Computed values

indium gallium oxide (amorphous, 3 In per 1 Ga), In atom (bonded to 5 O; 3.95 Å from the defect) at an O vacancy holding one H (charge +1; as H on metal; the missing O was bonded to 3 In; nearest metals In at 2.0 Å, In at 2.1 Å, In at 2.2 Å, In at 3.7 Å and In at 3.7 Å) | r2SCAN meta-GGA (remark: such values missed their lab check, which had only other elements; a learned potential made the glass) | ¹¹⁵In nuclear quadrupole coupling constant (C_Q) 178 MHz | electric field gradient asymmetry parameter 0.81